Simulation summary

## neutral Fe atom interacting with a neutral Re atom in vacuum, zero of energy at infinitely separated atoms, lowest electronic state obtained
scalar-relativistic Hartree-Fock results
remark: not checked against measurements
interaction energy (0.3 Å apart): 10664.8 eV
interaction energy (0.35 Å apart): 7063.5 eV
interaction energy (0.4 Å apart): 4774.0 eV
interaction energy (0.45 Å apart): 3325.7 eV
interaction energy (0.5 Å apart): 2382.7 eV
interaction energy (0.6 Å apart): 1286.4 eV